Relaxed structures from a DFT study of these cases:
- cleavage on the (10-10) plane of Ni2Al3 (P-3m1); D513 structure
- the (10-10) surface of Ni2Al3 (P-3m1); D513 structure, cut between atomic planes 1.16 Å apart, with Al outermost on one side and Ni and Al on the other

They can include metastable forms, forms that only their symmetry keeps from distorting, and reference structures, such as a clean host or a free molecule. Many lattices were held, and may come from another functional. Learned potentials proposed many of the starting structures, and made any amorphous part.

A slab (15 Al and 10 Ni atoms), relaxed in r2SCAN with the first 5 atoms held:
25
Lattice="4.002 0 0 0 4.8605 0 0 0 28.7" pbc="T T F"
Ni 0 0.71 13.182
Al 0 3.151 13.182
Al 2.001 0 14.337
Al 0 1.709 15.492
Ni 0 4.15 15.492
Ni 0 0.741 6.349
Al 0 3.131 6.37
Al 2.001 0.157 7.351
Al 0 1.715 8.614
Ni 0 4.165 8.565
Ni 2.001 0.728 9.717
Al 2.001 3.18 9.686
Al 0 0.005 10.874
Al 2.001 1.718 12.018
Ni 2.001 4.158 12.021
Ni 2.001 0.703 16.653
Al 2.001 3.142 16.656
Al 0 4.856 17.8
Al 2.001 1.68 18.988
Ni 2.001 4.133 18.957
Ni 0 0.695 20.109
Al 0 3.145 20.06
Al 2.001 4.704 21.323
Al 0 1.729 22.304
Ni 0 4.119 22.325

A slab (15 Al and 10 Ni atoms), relaxed in r2SCAN with the first 5 atoms held:
25
Lattice="4.002 0 0 0 4.8605 0 0 0 31" pbc="T T F"
Ni 0 0.71 14.337
Al 0 3.151 14.337
Al 2.001 0 15.492
Al 0 1.709 16.648
Ni 0 4.15 16.648
Al 2.001 1.652 6.411
Ni 2.001 4.068 6.354
Al 0 3.406 7.368
Al 2.001 4.794 8.565
Al 0 1.703 9.723
Ni 0 4.123 9.719
Ni 2.001 0.708 10.828
Al 2.001 3.143 10.898
Al 0 0.002 12.026
Al 2.001 1.7 13.179
Ni 2.001 4.148 13.181
Ni 2.001 0.71 17.818
Al 2.001 3.164 17.787
Al 0 4.837 18.995
Al 2.001 1.717 20.029
Ni 2.001 4.157 20.111
Ni 0 0.728 21.371
Al 0 3.156 21.431
Ni 2.001 4.103 22.425
Al 2.001 1.643 22.673

A slab (15 Al and 10 Ni atoms), relaxed in r2SCAN with the first 5 atoms held:
25
Lattice="4.002 0 0 0 4.8605 0 0 0 28.7" pbc="T T F"
Ni 0 0.71 13.182
Al 0 3.151 13.182
Al 2.001 4.86 14.337
Al 0 1.709 15.492
Ni 0 4.15 15.492
Al 0 3.126 6.362
Al 2.001 0.226 7.251
Ni 2.001 2.65 7.417
Ni 0 4.121 8.537
Al 0 1.676 8.618
Ni 2.001 0.718 9.657
Al 2.001 3.174 9.793
Al 0 0.001 10.872
Al 2.001 1.699 12.042
Ni 2.001 4.146 12.024
Ni 2.001 0.714 16.65
Al 2.001 3.161 16.631
Al 0 4.858 17.802
Al 2.001 1.686 18.881
Ni 2.001 4.142 19.017
Ni 0 0.738 20.137
Al 0 3.184 20.055
Ni 2.001 2.209 21.257
Al 2.001 4.634 21.423
Al 0 1.733 22.312

A slab (15 Al and 10 Ni atoms), relaxed in r2SCAN with the first 5 atoms held:
25
Lattice="4.002 0 0 0 4.8605 0 0 0 31" pbc="T T F"
Ni 0.001 0.71 14.337
Al 0.001 3.151 14.337
Al 2.002 0 15.492
Al 0.001 1.709 16.648
Ni 0.001 4.15 16.648
Al 2.002 1.552 6.546
Ni 0.001 0.766 7.446
Al 0.001 3.212 7.358
Al 2.002 4.79 8.569
Al 0.001 1.713 9.706
Ni 0.001 4.138 9.694
Ni 2.002 0.7 10.882
Al 2.002 3.139 10.879
Al 0.001 4.858 12.022
Al 2.002 1.704 13.189
Ni 2.002 4.143 13.178
Ni 2.002 0.713 17.814
Al 2.002 3.174 17.769
Al 0.001 0.013 18.99
Al 2.002 1.738 19.995
Ni 2.002 4.182 20.158
Ni 0.001 0.867 21.323
Al 0.001 3.289 21.368
Ni 2.002 2.415 22.195
Al 2.002 0.043 22.468

A slab (15 Al and 10 Ni atoms), relaxed in r2SCAN with the first 5 atoms held:
25
Lattice="4.002 0 0 0 4.8605 0 0 0 28.7" pbc="T T F"
Al 2.001 1.709 13.182
Ni 2.001 4.15 13.182
Ni 0 0.71 14.337
Al 0 3.151 14.337
Al 2.001 0 15.492
Al 2.005 1.702 6.431
Ni 2.005 4.134 6.409
Al 0.004 3.177 7.339
Ni 0.003 0.712 7.368
Al 2.004 4.831 8.596
Al 0.001 1.709 9.669
Ni 0.003 4.139 9.726
Ni 2.002 0.708 10.879
Al 2.002 3.139 10.876
Al 0.001 0.009 12.019
Al 4.001 1.708 16.651
Ni 4.001 4.149 16.659
Ni 1.997 0.712 17.793
Al 2 3.159 17.796
Al 3.998 4.846 18.979
Al 1.996 1.709 20.051
Ni 1.997 4.129 20.145
Ni 3.998 0.673 21.303
Al 3.997 3.105 21.259
Al 1.997 0.307 22.352

A slab (30 Al and 20 Ni atoms), relaxed in r2SCAN with the first 10 atoms held:
50
Lattice="4.002 -4.8605 0 4.002 4.8605 0 0 0 28.7" pbc="T T F"
Ni 2.001 -0.71 13.182
Ni 6.003 -0.71 13.182
Al 2.001 1.709 13.182
Al 6.003 1.709 13.182
Ni 4.002 -4.15 14.337
Al 4.002 -1.709 14.337
Ni 4.002 0.71 14.337
Al 4.002 3.151 14.337
Al 2.001 0 15.492
Al 6.003 0 15.492
Ni 2.001 -0.733 6.418
Ni 6.003 -0.733 6.418
Al 2.001 1.692 6.43
Al 6.003 1.692 6.43
Ni 4.002 -4.161 7.371
Al 4.002 -1.695 7.359
Ni 4.002 0.7 7.371
Al 4.002 3.166 7.359
Al 2.001 -0.033 8.611
Al 6.003 -0.033 8.611
Al 4.002 -3.159 9.688
Ni 4.002 -0.732 9.728
Al 4.002 1.702 9.688
Ni 4.002 4.129 9.728
Al 2.001 -1.728 10.884
Al 6.003 -1.728 10.884
Ni 2.001 0.7 10.882
Ni 6.003 0.7 10.882
Al 4.002 -4.859 12.024
Al 4.002 0.001 12.024
Al 4.002 -3.149 16.652
Ni 4.002 -0.706 16.662
Al 4.002 1.711 16.652
Ni 4.002 4.154 16.662
Al 2.001 -1.705 17.793
Al 6.003 -1.705 17.793
Ni 2.001 0.709 17.794
Ni 6.003 0.709 17.794
Al 4.002 -0.017 18.972
Al 4.002 4.844 18.972
Al 2.001 1.714 20.049
Al 6.003 1.714 20.049
Ni 2.001 -0.727 20.135
Ni 6.003 -0.727 20.135
Al 4.002 -1.748 21.247
Al 4.002 3.112 21.247
Ni 4.002 -4.179 21.29
Ni 4.002 0.682 21.29
Al 2.001 0.305 22.34
Al 6.003 0.305 22.34

A slab (30 Al and 20 Ni atoms), relaxed in r2SCAN with the first 10 atoms held:
50
Lattice="4.002 -4.8605 0 4.002 4.8605 0 0 0 28.7" pbc="T T F"
Ni 2 -0.71 13.182
Ni 6.002 -0.71 13.182
Al 2 1.709 13.182
Al 6.002 1.709 13.182
Ni 4.001 -4.15 14.337
Al 4.001 -1.709 14.337
Ni 4.001 0.71 14.337
Al 4.001 3.151 14.337
Al 2 0 15.492
Al 6.002 0 15.492
Al 2 1.539 6.306
Ni 2 -0.777 6.388
Al 6.002 1.73 6.565
Al 4.032 -1.597 7.298
Al 3.97 3.263 7.298
Ni 4.061 -4.05 7.407
Ni 3.941 0.811 7.407
Al 6.002 0.022 8.486
Al 2 -0.145 8.603
Ni 2 2.414 8.626
Al 3.921 -3.181 9.71
Ni 4.072 -0.761 9.692
Al 4.081 1.68 9.71
Ni 3.931 4.099 9.692
Ni 2 0.714 10.826
Al 2 -1.709 10.898
Ni 6.002 0.711 10.873
Al 6.002 -1.704 10.953
Al 0.005 0.006 12.022
Al 3.996 0.006 12.022
Al 4.001 -3.15 16.653
Ni 4.002 -0.707 16.658
Al 4.001 1.711 16.653
Ni 4 4.153 16.658
Al 2 -1.703 17.794
Al 6.002 -1.703 17.794
Ni 2 0.709 17.791
Ni 6.002 0.709 17.793
Al 4.001 -0.015 18.974
Al 4.001 4.845 18.974
Al 2 1.714 20.047
Al 6.002 1.714 20.047
Ni 2 -0.727 20.136
Ni 6.002 -0.727 20.136
Al 4.001 -1.75 21.248
Al 4.002 3.111 21.248
Ni 4.001 -4.18 21.294
Ni 4.001 0.681 21.294
Al 2 0.31 22.345
Al 6.002 0.311 22.344

A slab (30 Al and 20 Ni atoms), relaxed in r2SCAN with the first 10 atoms held:
50
Lattice="0 4.8605 0 -8.0041 0 0 0 0 28.7" pbc="T T F"
Al -6.003 1.709 13.182
Al -2.001 1.709 13.182
Ni -6.003 4.15 13.182
Ni -2.001 4.15 13.182
Ni -4.002 0.71 14.337
Ni 0 0.71 14.337
Al -4.002 3.151 14.337
Al 0 3.151 14.337
Al -6.003 0 15.492
Al -2.001 0 15.492
Al -6.003 1.697 6.42
Al -2.001 1.697 6.42
Ni -6.003 4.13 6.393
Ni -2.001 4.13 6.393
Al -4.002 3.174 7.334
Al 0 3.174 7.334
Ni -4.002 0.708 7.366
Ni 0 0.708 7.366
Al -6.003 4.823 8.59
Al -2.001 4.823 8.59
Al -4.002 1.706 9.665
Al 0 1.706 9.665
Ni -4.002 4.133 9.723
Ni 0 4.133 9.723
Ni -6.003 0.707 10.873
Ni -2.001 0.707 10.873
Al -6.003 3.136 10.877
Al -2.001 3.136 10.877
Al -4.002 0.008 12.017
Al 0 0.008 12.017
Al -4.002 1.709 16.653
Al 0 1.709 16.653
Ni -4.002 4.149 16.661
Ni 0 4.149 16.661
Ni -6.003 0.714 17.797
Ni -2.001 0.714 17.797
Al -6.003 3.159 17.801
Al -2.001 3.159 17.801
Al -4.002 4.849 18.981
Al 0 4.849 18.981
Al -6.003 1.716 20.054
Al -2.001 1.716 20.054
Ni -6.003 4.135 20.155
Ni -2.001 4.135 20.155
Ni -4.002 0.685 21.303
Ni 0 0.685 21.303
Al -4.002 3.115 21.264
Al 0 3.115 21.264
Al -6.003 0.322 22.356
Al -2.001 0.322 22.356

A slab (30 Al and 20 Ni atoms), relaxed in r2SCAN with the first 10 atoms held:
50
Lattice="0 4.8605 0 -8.0041 0 0 0 0 28.7" pbc="T T F"
Al -6.004 1.709 13.182
Al -2.002 1.709 13.182
Ni -6.004 4.15 13.182
Ni -2.002 4.15 13.182
Ni -4.003 0.71 14.337
Ni -0.001 0.71 14.337
Al -4.003 3.151 14.337
Al -0.001 3.151 14.337
Al -6.004 0 15.492
Al -2.002 0 15.492
Al -6.004 1.239 6.265
Ni -2.002 4.266 6.419
Al -2.002 1.849 6.498
Al -7.947 3.304 7.26
Al -4.061 3.304 7.26
Ni -7.999 0.849 7.371
Ni -4.009 0.849 7.371
Al -6.004 4.823 8.539
Ni -6.004 2.392 8.569
Al -2.002 4.839 8.603
Al -3.941 1.698 9.706
Al -0.063 1.698 9.706
Ni -7.972 4.121 9.68
Ni -4.036 4.121 9.68
Ni -6.004 0.745 10.837
Ni -2.002 0.707 10.881
Al -6.004 3.173 10.933
Al -2.002 3.151 10.883
Al -7.996 0.005 12.019
Al -4.012 0.005 12.019
Al -8.003 1.706 16.655
Al -4.005 1.706 16.655
Ni -4.003 4.146 16.662
Ni -0.001 4.146 16.662
Ni -6.004 0.707 17.8
Ni -2.002 0.708 17.795
Al -6.004 3.154 17.802
Al -2.002 3.154 17.803
Al -4.002 4.838 18.983
Al -0.001 4.838 18.983
Al -6.004 1.706 20.057
Al -2.002 1.706 20.054
Ni -6.004 4.124 20.157
Ni -2.002 4.124 20.16
Ni -4.002 0.672 21.304
Ni -0.001 0.672 21.304
Al -4.004 3.102 21.263
Al 0 3.102 21.263
Al -6.004 0.311 22.356
Al -2.002 0.314 22.357

A slab (30 Al and 20 Ni atoms), relaxed in r2SCAN with the first 10 atoms held:
50
Lattice="0 4.8605 0 -8.0041 0 0 0 0 28.7" pbc="T T F"
Al -6.003 1.709 13.182
Al -2.001 1.709 13.182
Ni -6.003 4.15 13.182
Ni -2.001 4.15 13.182
Ni -4.002 0.71 14.337
Ni 0 0.71 14.337
Al -4.002 3.151 14.337
Al 0 3.151 14.337
Al -6.003 0 15.492
Al -2.001 0 15.492
Al -6.003 1.519 6.317
Al -2.001 1.519 6.317
Al -4.002 3.381 7.272
Al 0 3.381 7.272
Ni -4.002 0.975 7.364
Ni 0 0.975 7.364
Al -6.003 4.852 8.492
Al -2.001 4.852 8.492
Ni -6.003 2.441 8.616
Ni -2.001 2.441 8.616
Ni -4.002 4.071 9.66
Ni 0 4.071 9.66
Al -4.002 1.648 9.751
Al 0 1.648 9.751
Ni -6.003 0.727 10.843
Ni -2.001 0.727 10.843
Al -6.003 3.175 10.943
Al -2.001 3.175 10.943
Al -4.002 0.004 12.022
Al 0 0.004 12.022
Al -4.002 1.707 16.652
Al 0 1.707 16.652
Ni -4.002 4.147 16.661
Ni 0 4.147 16.661
Ni -6.003 0.712 17.795
Ni -2.001 0.712 17.795
Al -6.003 3.157 17.8
Al -2.001 3.157 17.8
Al -4.002 4.841 18.979
Al 0 4.841 18.979
Al -6.003 1.71 20.055
Al -2.001 1.71 20.055
Ni -6.003 4.129 20.151
Ni -2.001 4.129 20.151
Ni -4.002 0.676 21.299
Ni 0 0.676 21.299
Al -4.002 3.107 21.259
Al 0 3.107 21.259
Al -6.003 0.305 22.352
Al -2.001 0.305 22.352
